AgInMg₂S₄ (31-3) surface (Cm) | DFT (r2SCAN) | specific surface energy: 0.56 J/m^2
P₄Pa₃ (611) surface (I-43d) | DFT (r2SCAN) | specific surface energy: 1.51 J/m^2
BaBeH2F2 (Pnma), (001) surface | DFT (r2SCAN) | specific surface energy: 0.39 J/m^2
ordered Sn₀.₁Si₀.₉ (13-2) surface (C2/m) | DFT (r2SCAN) | specific surface energy: 1.32 J/m^2
F₇Ge₂NbO (11-1) surface (Pc) | r2SCAN+rVV10 (remark: perhaps lowered by a distortion) | specific surface energy: 0.19 J/m^2
AgVO2(OH)2 (C2/c), (31-1) surface | r2SCAN+rVV10 (remark: perhaps lowered by a distortion) | specific surface energy: 0.38 J/m^2
F₆GaNaRbTl (100) surface (F-43m) | DFT (r2SCAN) | specific surface energy: 0.46 J/m^2
Be₃ReSiW (10-10) surface (P6₃mc) | DFT (r2SCAN) | specific surface energy: 2.05 J/m^2
S₅SeW₃ (101) surface (Cc) | r2SCAN+rVV10 | specific surface energy: 1.32 J/m^2
RhSnCl5 (P212121), (210) surface | DFT (r2SCAN) | specific surface energy: 0.02 J/m^2
Cd₄Cl₁₂CsRb₃ (021) surface (Pm) | r2SCAN+rVV10 | specific surface energy: 0.36 J/m^2
TlCu16B15S32 (P-4), (110) surface | DFT (r2SCAN) | specific surface energy: 0.32 J/m^2